First-principles data

hcp cadmium metal (P6_3/mmc, no. 194) / DFT (r2SCAN) / resistivity times mean free path along worst axis: 12.6 ×10⁻¹⁶ Ω m²
Ba3AmTa2O9 (P-3m1, no. 164) / DFT (r2SCAN) / plasma frequency: 0.85 eV / rms Fermi velocity: 1.54 ×10⁵ m/s / resistivity times mean free path: 157 ×10⁻¹⁶ Ω m² / lowest plasma frequency: 0.85 eV / highest plasma frequency: 0.86 eV / resistivity times mean free path along best axis: 152 ×10⁻¹⁶ Ω m²
Ti3Ni4Zn (R-3m) / DFT (r2SCAN) / nearest neighbours (Ti–Ni): 2.48 Å / nearest neighbours (Ni–Zn): 2.59 Å
PtAg (Pmmn) / DFT (r2SCAN) / mean interband ε2 from 800 to 2500 nm: 24